formula & space group & system & method & remark & result \\
\hline
intermetallic CoAl$_2$ & P$\bar{3}$m1 & - & DFT-PBE & - & enthalpy of formation -0.2 eV per atom \\
HfVS$_4$ (hafnium vanadium sulfide) & - & two-dimensional crystal, +1.6% in-plane uniaxial strain perpendicular to the shortest lattice vector, other dimensions fixed & DFT (LDA) & - & N(E) within ~0.2 eV of E$_F$ 0.531 states/eV per atom; spin polarization near the Fermi level 64.82 %; maximum spin magnetic moment on a single atom 0.835 Bohr magnetons \\
CrSnO$_3$ (chromium tin oxide) & R3 & - & PET-OMat-S (machine-learned potential) & not the ground state & bulk modulus K 143 GPa \\
alpha-MoB$_2$ & P6/mmm & [0001]–[11$\bar{2}$0] shear strain: +0.75% & DFT-PBEsol & - & N(E) within ~0.2 eV of E$_F$ 0.484 states/eV per atom; mean magnitude of the group velocity on the Fermi surface 6.523 10⁵ m/s; E$_{strain}$ 0.238 meV/atom; shear stress τ 1.195 GPa \\